DFT results

Task: estimate the DFT-r2SCAN result for Fe$_4$Al$_3$Si (space group #123) (non-spin-polarized).
Answer: volumetric mass density 6.20 g/cm^3, atomization energy per atom 4.42 eV/atom and density of states at the Fermi energy 1.104 per eV per atom

Q: What does r2SCANh give for Ba$_8$Nb$_{15}$SbO$_{48}$ (space group #8)?
A: The magnetic moment per atom is 0.0 Bohr magnetons per atom.

Task: estimate the r2SCAN+rVV10 result for the (11-20) surface of CaTiO$_3$ (space group #148).
Answer: surface energy σ 1.1 J/m2

Task: estimate the DFT-HSE06 result for Ba$_8$La$_{15}$WO$_{32}$ (space group #166) (remark: the magnetic order is undecided).
Answer: maximum local moment m$_{max}$ 1.48 μB and magnetisation μ$_{0M}$ 0.03 T

Task: estimate the band alignment in G0W0 (on r2SCAN's bands) result for the (100) surface of Nd$_3$NS$_3$ (space group #62) (remark: 4f levels left out).
Answer: G0W0 ionization potential 5.64 eV, depth of the G0W0 quasiparticle conduction band edge below the vacuum level 3.36 eV, G0W0 hole injection barrier from silicon at the most stable surface -0.29 eV, G0W0 min(CBO, VBO) vs. Si -0.29 eV and G0W0 conduction band offset at the most stable surface relative to silicon 1.26 eV

Q: What does DFT-r2SCAN give for Zr3TaN4 (space group R-3m)?
A: The magnetic moment per atom is 0.0 Bohr magnetons per atom.

Task: estimate the DFT-HSE06 result for Bi3AsS6 (space group P21/m).
Answer: calculated E$_g$ (direct) 1.18 eV

Task: estimate the RPBE result for the (01-15) surface of In$_3$Te$_2$ (space group #166).
Answer: workfunction 4.3 eV

Q: What does r2SCAN+rVV10 give for MgAl$_2$Te$_4$ (space group #82)?
A: The volume is 32 Å³/atom.

Task: estimate the DFT-r2SCAN result for LaNiAu2 (space group Cmcm).
Answer: volumetric mass density 12.46 g/cm^3, energy relative to the most stable decomposition products 45 meV per atom, atomization energy per atom 4.48 eV/atom and density of states at the Fermi energy 0.51 per eV per atom

Q: What does DFT-r2SCAN give for YRhZn2 (space group Cmcm)?
A: The volume is 18 Å³/atom.

Q: What does DFT-r2SCAN give for the (10-14) surface of K$_3$BaPt$_8$ (space group #160)?
A: The surface energy σ is 1.1 J/m2.